Computed values

## tetra-auricupride (AuCu), (110)-oriented surface, t_film = 6.0 Å
PBEsol results
work function Φ: 4.99 eV

## WSiC2(010) surface [Pmn21], t_film = 19.9 Å
PBE results
work function Φ: 4.49 eV

## FePt2Hg(110) surface [P4/mmm], t_film = 8.1 Å
LDA results
work function Φ: 4.82 eV

## CsCl-type TiCo(110) surface, t_film = 10.5 Å
PBE results
work function Φ: 4.09 eV

## L12 MgAg3(111) surface, t_film = 7.1 Å
LDA results
work function Φ: 4.55 eV

## Al, (110) film, about 7 Å thick
PBEsol results
work function Φ: 4.02 eV

## Cr2PAs(100) surface [Pmn21], t_film = 9.3 Å
PBEsol results
remark: doubtful
work function Φ: 4.53 eV

## RuNiAl2, (110)-oriented film, around 10 angstroms thick, outermost aluminum swapped out for silicon
PBEsol results
work function Φ: 4.97 eV